First-principles data

first saddle point along the Ti–O bond-breaking path for TiF3-OTi(OH)3 (TiO2 cluster model) + F⁻ in water, 3 further explicit waters, etchant at 1 mol/L, a path on which the metal first binds the new group; at this point: Ti-F forms and H transfer; ωB97M-V/SMD//B3LYP-D4; Ti-O Wiberg bond order (bond to the leaving group) 0.69; Ti-F Wiberg bond order (forming bond) 0.13
reaction intermediate for cleavage of the Ti–O bond in Ti(OH)F2-OTi(OH)3 (TiO2 cluster model) by HCl in aqueous solution, 3 further explicit waters, etchant at 1 mol/L, its parts already together, a path on which the metal first binds the new group; at this point: with the bond whole and a new group other than water on the metal; ωB97M-V/SMD//B3LYP-D4; Ti-O Wiberg bond order (bond to the leaving group) 0.46; intrinsic atomic orbital charge on the central Ti 1.48 e; intrinsic atomic orbital charge on the leaving O -0.78 e; Ti-Cl Wiberg bond order (new bond) 0.71